Within r2SCAN+rVV10, K3NbS4 (#62) is found to have a hole mass (along b) of 2.0 m_e, a hole mass (along a) of 2.2 m_e and a hole mass (along c) of 4.8 m_e. MnTiTe4 (#10) was studied in r2SCAN+rVV10, where its formation energy equals -0.59 eV/atom. Ni6Ga8Si (#148) was studied in r²SCAN, where its unscreened plasma energy of free electrons equals 5.22 eV, its least unscreened plasma energy over polarisations equals 4.23 eV, its lowest plasmon equals 15.85 eV, its sunlight absorbed by an opaque piece equals 45 %, its daylight through a 10 nm film equals 25 % and its width of hyperbolic range equals 0.00 eV. Within r²SCAN, Y2AsP (#123) is found to have a shear modulus of 60.7 GPa, a Young's modulus of 147 GPa, a Poisson ratio of 0.21, a density of 4.94 g/cm³, a hydrostatic bulk modulus of 85.5 GPa and a universal anisotropy index of 0.38. Within r2SCAN+U, AgPuSnCl6 (#163) is found to have an energy above hull of 41 meV/atom and a density of 4.37 g/cm³. Within r²SCAN, Er2SiO5 (P21/c) is found to have an electron mass (at 24° from [101]) of 0.53 m_e, an electron mass (at 6° from [10−1]) of 0.61 m_e and an electron mass (along b) of 0.66 m_e. V4ZnGeC2 (P-6m2) was studied in r²SCAN, where its states at the Fermi level per eV per atom of its element (V 3d) equals 0.98, its states at the Fermi level per eV per atom of its element (Zn 3d) equals 0.022, its states at the Fermi level per eV per atom of its element (Ge 4s) equals 0.009, its states at the Fermi level per eV per atom of its element (Ge 4p) equals 0.26 and its states at the Fermi level per eV per atom of its element (C 2p) equals 0.039. NaBiTe2 (#166) was studied in r2SCAN+rVV10, where its volume equals 32.3 Å³/atom. Ta4CoAs (#97) was studied in r²SCAN, where its mean Bader basin volume (Ta) equals 16.1 Å³, its mean Bader basin volume (Co) equals 14.2 Å³ and its mean Bader basin volume (As) equals 17.3 Å³. Within r²SCAN, SrPtNpO6 (#163) is found to have a net magnetic moment of 0.11 μB/atom. Within r²SCAN, Ag3Zn5 (#65) is found to have an interband ε2 (3 eV) of 7.2 and an interband ε2 (5 eV) of 2.6. Rb3Tl3HgF8 (#166) was studied in r²SCAN, where its field gradient Vzz (Rb) equals 4.54 ×10²¹ V/m², its field gradient's asymmetry (Rb) equals 0.58, its quadrupole coupling size (Rb) equals 14.6 MHz, its highest NQR line (Rb) equals 7.73 MHz, its field gradient Vzz (Tl) equals 7.09 ×10²¹ V/m² and its field gradient's asymmetry (Tl) equals 0.61.